First-principles data

Compound  Symmetry  System  Theory  Remark  Result
(101)-oriented MoSi2-type PdTi₂ surface  I4/mmm  8.8 Å thick layer  HSE06  doubtful: it includes the strain energy of another functional's geometry  surface energy 2.24 J/m²
Ba₂As (barium arsenide)  Pnma  neutral Ba vacancy (V_Ba) (10-fold site), 24-atom supercell  HSE12s  -  density of states within about 0.4 eV of the Fermi level 0.698 states/eV per atom